Simulation summary

Q: What does rigid-ion Morse (force field) give for CaO$_6$SrTiZr in #112 (+2% uniaxial strain along [001])?
A: The V/N is 12.8 Å3/atom.

Q: What does PBE give for Ga$_5$In$_2$P$_7$ in #160 (-1.5% biaxial strain in the (0001) plane)?
A: The electron band mass is 0.09 mₑ.

Task: estimate the PBE result for Ba$_3$IrMn$_2$O$_9$ in #160.
Answer: net magnetic moment μ 0.07 μB per atom

Q: What does optB88-vdW give for TaVN2 in P-6 (+3.6% shear strain between [1-100] and [11-20])?
A: The calculated band-gap energy is 0.00 eV.

Task: estimate the r2SCAN result for Mg$_3$SSe$_5$Zn$_3$ in #8 (+1.5% biaxial strain in the (001) plane).
Answer: d$_{max}$ from Zn to its first coordination shell 2.532 Å and strain component in the direction normal to (001) -1.025 %

Q: What does TPSS give for ordered Ta$_{0.5}$Nb$_{0.5}$C in #123 (-0.75% uniaxial strain along [110])?
A: The V/N is 11.2 Å3/atom.

Task: estimate the revTPSS result for AlGaInN$_3$ in #44.
Answer: directional harmonic mean hole mass ⟨1/m$_h$*⟩⁻¹ 0.541 mₑ

Task: estimate the PBE result for Ba$_2$O$_9$SrZr$_3$ in #65.
Answer: electron band mass 0.48 mₑ